formula, case, functional, remark, result
the aqueous cleavage of the Si-O bond of SiH(OSiH3)2-OSiH3 (a cluster model of hydrogen silsesquioxane) by HF2⁻, "3 further explicit waters, etchant at 1 mol/L, associative path", LC-ωPBE-D3(BJ)/SMD//B3LYP-D4, "this method missed its lab check; no saddle was found, so a constrained structure stands in for it", Gibbs free energy change at 25 °C from the separated reactants to transition state 1 (Si-F bond-forming step) 51.8 kJ/mol
aqueous-phase scission of the indium–oxygen bond in In(OH)2(H2O)-OIn(OH)2(H2O) (a molecular model for In2O3) by NH3, "3 additional explicit waters, etchant concentration 1 mol/L, via initial coordination of the entering group to the metal", LC-ωPBE-D3(BJ)/SMD//B3LYP-D4, "this method missed its lab check; includes the metal's uptake of water; the metal may hold too few waters; forms with a further bridge, which can be much lower, were left out", Gibbs free energy change at 25 °C from the separated reactants to transition state 1 (In-N bond-forming step) -13.8 kJ/mol
HF2⁻-induced cleavage of the Si-C bond of SiF3-CF3 in water (cluster model of an as-deposited or plasma-treated low-k film), "associative pathway, 3 additional explicit waters, etchant concentration 1 mol/L", r2SCAN-D4/SMD//B3LYP-D4, "this method missed its lab check; no saddle was found, so a constrained structure stands in for it", Gibbs free energy change at 25 °C from the separated reactants to transition state 1 (Si-F bond-forming step) 26.2 kJ/mol
aqueous oxidation of the Si-Si bond of SiH2-SiH2 in the ring SiH2(SiH2)4 (a cluster model of amorphous silicon) by peracetic acid, multistep oxidation in 1 M etchant with 3 extra explicit solvent waters, LC-ωPBE-D3(BJ)/SMD//B3LYP-D4, "this method missed its lab check; in ωB97M-V/SMD it lies below a neighboring minimum, so is no barrier from that side", free energy of TS1 with respect to the isolated reactants at 25 °C (Si–O formation with 3 H transfers) 101.1 kJ/mol